| formula | functional | result |
|---|---|---|
| Σ9(221) cobalt bicrystal with nitrogen occupying grain-boundary interstice 1 | r²SCAN | E_seg per defect -0.674 eV; volume expansion per unit boundary area 0.425 Å |
| O/Fe(110) at -1% strain | r2SCAN (VASP) | O adsorption energy at 1/4 ML coverage -3.61 eV; O adsorption energy (θ = 1/4 → 1/2 ML) -2.35 eV; E_ads(O) from 1/2 to 1 ML -1.36 eV; work-function change Δφ at 1/4 monolayer 0.28 eV; perpendicular O–substrate stretch at θ = 1/4 ML 492 cm-1 |